Computed values

gas-phase oxidative addition of CH4 to Mo(CO)5 to form MoH(CH3)(CO)5
functional: transition-state theory with Eckart tunneling on PW6B95-D3(BJ)//ωB97X-D3(BJ)
remark: the same calculation in ωB97M-V missed its lab check on rates; may be far slower at low pressure
log₁₀ of the rate coefficient in cm³ molecule⁻¹ s⁻¹ at 100 °C in the high-pressure limit: -28.5
log₁₀ of the rate coefficient in cm³ molecule⁻¹ s⁻¹ at 200 °C in the high-pressure limit: -25.1
log₁₀ of the rate coefficient in cm³ molecule⁻¹ s⁻¹ at 300 °C in the high-pressure limit: -22.7
log₁₀ of the rate coefficient in cm³ molecule⁻¹ s⁻¹ at 400 °C in the high-pressure limit: -21.1

reaction of AlCl3 with SiHCl3 to form Al(SiCl3)Cl2 and HCl in the gas phase
functional: transition-state theory with Eckart tunneling on CCSD(T)//ωB97X-D3(BJ)
remark: not checked against measurements
log₁₀ of the rate coefficient in cm³ molecule⁻¹ s⁻¹ at 100 °C in the high-pressure limit: -38.9
log₁₀ of the rate coefficient in cm³ molecule⁻¹ s⁻¹ at 200 °C in the high-pressure limit: -33.8
log₁₀ of the rate coefficient in cm³ molecule⁻¹ s⁻¹ at 300 °C in the high-pressure limit: -30.4
log₁₀ of the rate coefficient in cm³ molecule⁻¹ s⁻¹ at 400 °C in the high-pressure limit: -28.0